Computed values

Mo on the Ni site at the (101) twin boundary in MnP-type NiSi, 1.98 solute atoms per nm²
functional: DFT-r2SCAN
remark: a lower structure may exist; the solute changed the boundary's structure
minimum Mo-Si internuclear distance: 2.37 angstrom
minimum Mo-Ni internuclear distance: 2.79 angstrom
QTAIM (Bader) atomic charge of the Mo solute: 0.44 e
Δδn (normal expansion, relative to clean GB): 0.16 angstrom